DFT results

D88 Zr5Si3, dilute Cu impurity by r2SCAN -> copper heat of solution 0.45 eV, Cu solution enthalpy at saturation 0.58 eV, misfit volume of Cu -0.2 Å^3, enthalpy of solution at saturation relative to that from the pure element 0.14 eV
Nb4 Sr3 Zn10 (space group P-6m2) by r²SCAN+rVV10 -> V/N 21.4 Å³/atom
scandium carbonate (Sc2(CO3)3) (space group R-3c) by HSE06 -> magnetic moment 0.00 μ_B/atom
AlSi2C2N (space group P3m1), B on C's site by r²SCAN, against HSE06's band edges -> depth of the donor charge transition level from the CBM 2.60 eV, dopant acceptor level above the VBM 1.17 eV, deepest defect energy level (above the VBM or below the CBM, whichever is closer) 1.17 eV